{"compound": "amorphous gallium-zinc oxide (2:1 Ga:Zn)", "system": "Ga atom (bonded to 5 O; 2.43 Å from the defect) at interstitial H (charge +1; as a hydroxyl; nearest metals Ga at 2.4 Å, Ga at 2.5 Å, Zn at 2.8 Å, Zn at 2.9 Å and Zn at 3.3 Å)", "method": "r2SCAN meta-GGA", "remark": "such values missed their lab check; a learned potential made the glass; includes a lasting rearrangement of the glass", "quadrupole coupling C_Q of ⁷¹Ga [MHz]": 16.0, "field-gradient asymmetry η": 0.80}
{"compound": "a-InGaZnO4 cooled at a rate of 270 × 10¹² K/s", "system": "O atom (bonded to 2 In, 1 Ga and 1 Zn; 3.70 Å from the defect) at interstitial H (charge -1; as H on metal; nearest metals Ga at 1.6 Å, Zn at 2.3 Å, Zn at 2.5 Å, In at 3.1 Å and Ga at 3.1 Å)", "method": "LAK on r2SCAN geometries", "remark": "such values missed their lab check; a learned potential made the glass; usually not the lowest form at this charge", "quadrupole coupling C_Q of ¹⁷O [MHz]": 1.58}